Within r²SCAN+rVV10, the AlF3(10−10)–TiN(001) interface (remark: this method failed a lab check: a work of adhesion's change between two substrates) is found to have an interfacial cleavage energy of 0.68 J m-2, an adhesion work (no more than twice the surface energy of the metal) of 0.68 J m-2 and an equilibrium wetting angle θeq of 128 deg.